Simulation summary

ωB97X-D3(BJ) predicts that gaseous Si(CH2Ph)Cl3⁻ (doublet, anion of: (benzyl)trichlorosilane) has a maximum bond angle θ(Cl-Si-Cl) of 158 degrees.